At the r2SCAN, intrinsic part, bands filled at 300 K level, CrB-type NbB (space group Cmcm) shows a r2SCAN spin Hall conductivity with spin polarization parallel to the spin current of 33 ħ/e S/cm and a σ_SH (r2SCAN) of -397 ħ/e S/cm.

According to r2SCAN, intrinsic part, bands filled at 300 K, BaSn2 (space group P-3m1, No. 164) has a r2SCAN spin Hall conductivity with spin polarization parallel to the spin current of 129 ħ/e S/cm and a σ_SH (r2SCAN) of 203 ħ/e S/cm.

At the r2SCAN, intrinsic part, bands filled at 300 K level, La5Pb3P (space group P63/mcm) shows a r2SCAN spin Hall conductivity with spin polarization parallel to the spin current of 113 ħ/e S/cm and a σ_SH (r2SCAN) of -164 ħ/e S/cm.

According to r2SCAN, intrinsic part, bands filled at 300 K, Sc4Sb3Te (space group Cmmm, No. 65) has a r2SCAN spin Hall conductivity with spin polarization parallel to the spin current of 9 ħ/e S/cm and a σ_SH (r2SCAN) of -10 ħ/e S/cm.

According to r2SCAN, intrinsic part, bands filled at 300 K, BiZr2O2 (space group I4/mmm) has a r2SCAN spin Hall conductivity with spin polarization parallel to the spin current of 85 ħ/e S/cm and a σ_SH (r2SCAN) of 26 ħ/e S/cm.

At the r2SCAN, intrinsic part, bands filled at 300 K level, Bi3OS3 (space group P63/m, No. 176) shows a r2SCAN spin Hall conductivity with spin polarization parallel to the spin current of 301 ħ/e S/cm and a σ_SH (r2SCAN) of 182 ħ/e S/cm.

At the r2SCAN, intrinsic part, bands filled at 300 K level, Ca3Rh4Sn4 (space group I-43m) shows a r2SCAN spin Hall conductivity with spin polarization parallel to the spin current of 0 ħ/e S/cm and a σ_SH (r2SCAN) of 332 ħ/e S/cm.

According to r2SCAN, intrinsic part, bands filled at 300 K, Sr2Ga3 (space group Cmcm) has a r2SCAN spin Hall conductivity with spin polarization parallel to the spin current of 30 ħ/e S/cm and a σ_SH (r2SCAN) of 24 ħ/e S/cm.

According to r2SCAN, intrinsic part, bands filled at 300 K, LaSbTe (space group P4/nmm, No. 129) has a r2SCAN spin Hall conductivity with spin polarization parallel to the spin current of 62 ħ/e S/cm and a σ_SH (r2SCAN) of 11 ħ/e S/cm.

At the r2SCAN, intrinsic part, bands filled at 300 K level, Li4ThPt2 (space group P42/mnm, No. 136) shows a r2SCAN spin Hall conductivity with spin polarization parallel to the spin current of 173 ħ/e S/cm and a σ_SH (r2SCAN) of 679 ħ/e S/cm.

At the r2SCAN, intrinsic part, bands filled at 300 K level, Ba2PtAu (space group Amm2, No. 38) shows a r2SCAN spin Hall conductivity with spin polarization parallel to the spin current of 183 ħ/e S/cm and a σ_SH (r2SCAN) of -55 ħ/e S/cm.

At the r2SCAN, intrinsic part, bands filled at 300 K level, Nb2PdS5 (space group C2/m, No. 12) shows a r2SCAN spin Hall conductivity with spin polarization parallel to the spin current of 55 ħ/e S/cm and a σ_SH (r2SCAN) of -5 ħ/e S/cm.

At the r2SCAN, intrinsic part, bands filled at 300 K level, LuPdIn (space group P-62m, No. 189) shows a r2SCAN spin Hall conductivity with spin polarization parallel to the spin current of 21 ħ/e S/cm and a σ_SH (r2SCAN) of 317 ħ/e S/cm.

According to r2SCAN, intrinsic part, bands filled at 300 K, Ca3Rh4Ge4 (space group I-43m, No. 217) has a r2SCAN spin Hall conductivity with spin polarization parallel to the spin current of 0 ħ/e S/cm and a σ_SH (r2SCAN) of 310 ħ/e S/cm.

According to r2SCAN, intrinsic part, bands filled at 300 K, Y2Mo3Ge4 (space group Pnma) has a r2SCAN spin Hall conductivity with spin polarization parallel to the spin current of 72 ħ/e S/cm and a σ_SH (r2SCAN) of 12 ħ/e S/cm.

At the r2SCAN, intrinsic part, bands filled at 300 K level, Pt3S2 (space group R32) shows a r2SCAN spin Hall conductivity with spin polarization parallel to the spin current of 108 ħ/e S/cm and a σ_SH (r2SCAN) of 241 ħ/e S/cm.